DFT results

Compound; Space group; Functional; Density of states within about 0.4 eV of the Fermi level [states/eV per atom]
triclinic ordered Sn0.5Ge0.4375Si0.0625; P1; r²SCAN; 0.096